Formula; Space group; Method; V/N [Å³/atom]
W15Te6Se10S14; Cm, #8; HSE06+D3; 18.9